{"compound": "Li4CuNCl2", "space_group": "Immm", "system": "(100) facet, film thickness 3.6 Å", "method": "DFT-PBEsol", "electron affinity [eV]": 2.83}
{"compound": "PbZnSeTe", "system": "indium incorporated on the lead sublattice in a sheet, 1/9 substitution", "method": "HISS", "remark": "doubtful", "electron affinity [eV]": 5.19}
{"compound": "Cd2SPo", "space_group": "I-42d", "system": "(110) facet, film thickness 8.9 Å", "method": "DFT-HSE06", "electron affinity [eV]": 3.92}
{"compound": "BaI4", "space_group": "P-1", "system": "(100) facet, film thickness 11.5 Å", "method": "r²SCAN+D3(BJ)-ATM", "electron affinity [eV]": 4.51}
{"compound": "MnZn2N3", "space_group": "Cmc2_1", "system": "(100) facet, film thickness 14.1 Å", "method": "r²SCAN+rVV10", "remark": "not the ground state", "electron affinity [eV]": 4.40}
{"compound": "NaGaAs", "space_group": "C2/m", "system": "(001) facet, film thickness 7.1 Å", "method": "DFT-PBEsol", "electron affinity [eV]": 2.63}
{"compound": "Ba3SiI2", "space_group": "Fddd", "system": "(010) surface, 10.4 Å film", "method": "DFT-HSE06", "electron affinity [eV]": 1.96}
{"compound": "Cu2ZrS3", "space_group": "C2/m", "system": "(110) facet, film thickness 10.9 Å", "method": "mBEEF", "electron affinity [eV]": 4.63}
{"compound": "Tl2HgSe2", "space_group": "Pbam", "system": "(010) facet, film thickness 17.1 Å", "method": "HISS", "electron affinity [eV]": 4.33}
{"compound": "HfSe2", "system": "two-dimensional structure", "method": "DFT-r2SCAN", "electron affinity [eV]": 4.90}
{"compound": "SrPS4", "space_group": "P-1", "system": "(110) facet, film thickness 10.8 Å", "method": "HSE12", "electron affinity [eV]": 3.12}
{"compound": "ordered Mg0.25Cd0.75S0.25Se0.75", "space_group": "Cm", "system": "(010) facet, film thickness 10.6 Å", "method": "DFT-PBEsol", "electron affinity [eV]": 4.19}